Simulation summary

[GGA-PBEsol] orthorhombic MoTa7 (No. 65), -2.4% equibiaxial strain in (010): lowest ω_opt(Γ) (< 0 if imaginary) = 99.48 cm-1
[LDA] rhombohedral GaInO3 (No. 155) (remark: doubtful: it includes the strain energy of another functional's geometry): formation energy per atom = -2.0 eV per atom
[HSE] monoclinic Pt3Si: V/N = 15 Å3/atom
[GFN1-xTB (tight binding)] Al4As3Sb (Pmm2), at 4.5 GPa: V/N = 21 Å3/atom
[GGA-PBEsol] monoclinic In2HgSe2Te2 (No. 5): ΘD (elastic) = 157.8 K
[GGA-PBEsol] HfNbGe2 (Imm2): V/N = 19 Å3/atom
[vdW-DF3-opt1] tetragonal Mo2Nb3 (No. 139): calculated band-gap energy = 0.0 eV
[PET-OMat-S (machine-learned potential)] L12-ordered Pt3Co, strained +2.4% in shear between [110] and [001]: lowest ω_opt(Γ) (< 0 if imaginary) = 101.9 cm-1
[GGA-PBEsol] orthorhombic Au2Pd3Zr (No. 65), +1% equibiaxial strain in (001): lowest ω_opt(Γ) (< 0 if imaginary) = 81.12 cm-1
[HSE] cubic GaCu3 (No. 225): V/N = 13 Å3/atom
[LDA] orthorhombic Sc2SSe2 (No. 71), at 3 GPa: V/N = 20 Å3/atom
[GGA-PBEsol] trigonal Zn3BeSe3Te (No. 156): V/N = 22 Å3/atom